{"compound": "dried a-SiO2 with strained, exposed Si and 1.4 × 10¹⁴ free OH groups per cm²", "system": "band of the bend of OH bonded to Si (mixed with the Si-O stretch of OH bonded to Si; the lower in wavenumber of 2 such; one mode per cell), 1.5 nm² cell", "method": "r²SCAN+rVV10", "remark": "not checked against measurements; one small patch, and a learned potential made the glass", "infrared intensity (per cell, field normal to the surface) [km/mol]": 12}
{"compound": "Si(100)-(2×1), with one OH and one H on each dimer, and every OH on the same side of the row", "system": "band of the C-H stretch of CH2 bonded to C and N (the lower in wavenumber of 2 such; one mode per cell) at the reacting site after the step O-H* + Hf(NEtMe)4 → O-Hf(NEtMe)3* + HNEtMe, 1.2 nm² cell", "method": "r²SCAN+rVV10", "remark": "not checked against measurements; this method's intensities are noisy on Si and Ge, and weak ones by twofold or more; the product may have lower forms", "infrared intensity (per cell, field normal to the surface) [km/mol]": 5.4}
{"compound": "NH2/NH-terminated β-Si3N4(0001) (6.0 NH2 nm⁻², 6.0 NH nm⁻²)", "system": "band of the Mo-N stretch of N bonded to Mo and Si (mixed with the twist of NH2 bonded to two Si; Si-N stretch of N bonded to Mo and Si; one mode per cell) at the reacting site before the step N-MoF5* + N2H4 → N-MoF4(NHNH2)* + HF (earlier: MoF6 binds at N-H and loses F as HF; one surface proton had also moved), 1.5 nm² cell", "method": "PBEsol", "remark": "not checked against measurements", "infrared intensity (per cell, field normal to the surface) [km/mol]": 210}